Calculated properties

compound; system; method; remark; quadrupole coupling C_Q of ⁶⁷Zn [MHz]
low-density amorphous InGaZnO4 (5.53 g/cm³); Zn atom (bonded to 3 O at 1.81 to 2.04 Å), defect-free, melt-quenched sample 3; r2SCAN with semicore states; "such values missed their lab check; a learned potential made the glass"; 55.7